DFT results

PBEsol run on monoclinic Ge9Si5 [Cm], P_Si center (site 2 of 5), 1 in every 15 substituted finished: cell length a = 6.868 angstrom, length of lattice vector b = 3.954 angstrom, c = 22.65 angstrom, average distance from the dopant site to its 4 nearest neighbors = 2.417 angstrom, change in average atomic volume = 0.021 %
PBE+D3(BJ) run on trigonal MoS3SeTa [P3m1] finished: cell length a = 3.257 angstrom, c = 12.20 angstrom